Computed values

Crystal	Symmetry	Theory	Theoretical min. direct gap [eV]
SrCaF2Br2	P-1	HSE	5.967